reaction Ru(EtCp)* → Ru* + (EtCp)* on Ru(10-15) | harmonic transition-state theory on r2SCAN+rVV10//rev-vdW-DF2 (remark: the same calculation in rev-vdW-DF2 missed its lab check on barriers) | log10 k_fwd (s⁻¹) at 200 °C: 1.5 | log10 k_fwd (s⁻¹) at 300 °C: 3.5 | log10 k_fwd (s⁻¹) at 400 °C: 4.9 | log₁₀(k_−1/s⁻¹), reverse step, per site with θ = 1 for each reacting adsorbate, T = 300 °C: 7.2
elementary step CH₂CHCC* + * → CHCHCC* + H* on Mo(321) | harmonic transition-state theory on r2SCAN+rVV10//rev-vdW-DF2 (remark: the same calculation in rev-vdW-DF2 missed its lab check on barriers) | log10 k_fwd (s⁻¹) at 200 °C: 8.1 | log10 k_fwd (s⁻¹) at 300 °C: 9.0 | log10 k_fwd (s⁻¹) at 400 °C: 9.7 | log₁₀(k_−1/s⁻¹), reverse step, per site with θ = 1 for each reacting adsorbate, T = 300 °C: 3.7